formula & space group & system & theory & result & expt. \\
\hline
ScTaCl8 & P2 & - & LDA & mean atomic volume 23.3 Å³ per atom & - \\
Mo2S2SeTe & P3m1 & -2.4% biaxial strain parallel to (0001) & HSE06 & calculated lowest direct bandgap 1.093 eV & - \\
Ga4N2PAs & P3m1 & +0.75% uniaxial strain along [0001] & LDA & mean atomic volume 15.8 Å³ per atom & - \\
SnBi2Te4 & I-4m2 & - & PBEsol & ΔEf -0.11 eV atom⁻¹ & SnBi2Te4 (R-3m): formation enthalpy -170.5 kJ/mol, or -0.2524 eV/atom (298 K, EMF) \\